Calculated properties

## MgInAlO4 (R3m, rhombohedral), +2% uniaxial strain along [1-100], other dimensions held
DFT-PBEsol results
lowest zone-center optical phonon frequency (negative if imaginary): 117.0 cm-1

## ordered W0.75Mo0.25O3 (I4mm, tetragonal)
DFT-PBEsol results
unit-cell edge length a: 7.524 Å
c-axis length: 7.877 Å
calculated density: 6.252 g/cm3
nearest-neighbor distance averaged over all atoms: 1.826 Å
shortest O–X distance (X in the first shell): 1.734 Å
longest center-to-vertex distance in the O coordination polyhedron: 1.904 Å

## BiSc2AlO6 (R3, rhombohedral)
DFT-PBE results
formation enthalpy: -2.70 eV per atom

## GaN, sheet
HSE06@PBE results
theoretical band gap: 3.57 eV

## GeHfO4 (Cmmm, orthorhombic)
GW (G₀W₀@PBE) results
theoretical minimum vertical band gap: 3.062 eV

## Hf2Ti2CN3 (R3m, rhombohedral), -1% biaxial strain in the (0001) plane
PET-OMat-S (machine-learned potential) results
ΔE vs. the undeformed cell: 3.469 meV atom⁻¹
mean biaxial stress (tension positive): -5.109 GPa

## CoRuNi2Ge4 (Pm, monoclinic)
DFT-PBE results
remark: doubtful: it includes the strain energy of another functional's geometry
formation enthalpy: -0.25 eV per atom

## ErTaP2Cl2 (R-3m, rhombohedral), at 6 GPa
DFT-PBE results
magnetic moment: 0.44 μB/atom

## ordered HfSe0.5Te1.5 (P3m1, trigonal), on the lattice of Mo2SeTe3
DFT (r2SCAN) results
D(E) averaged from about 0.2 eV below to about 0.2 eV above EF: 0.682 states/eV per atom

## MnFePd6 (P4/mmm, tetragonal), on the lattice of MnFeNi6
DFT-PBE results
D(E) averaged from about 0.2 eV below to about 0.2 eV above EF: 0.693 states/eV per atom
DOS spin polarization near EF: -5.90 %
maximum local spin moment: 3.423 μ_B

## tetragonal Ru2Ge3
DFT-PBEsol results
formation enthalpy: -0.39 eV per atom

## CoPdNi (P3m1, trigonal)
DFT (r2SCAN) results
magnetic moment: 1.00 μB/atom